Computed values

Task: estimate the r2SCAN+rVV10 result for a full inhibitor layer of iodoethane (bound by EtI → C2H4* + I* + ½ H2) on clean ruthenium (0001) surface (grafting density 2.5 molecules/nm², 1.57 nm² simulation cell) (remark: the first product reacted further).
Answer: mean carbon-ruthenium bond length to the surface 2.29 angstrom, mean qB of the largest adsorbed fragment of each molecule -0.36 e and Δμ per cell vs. the uninhibited surface (positive for positive end outward) 0.97 e Å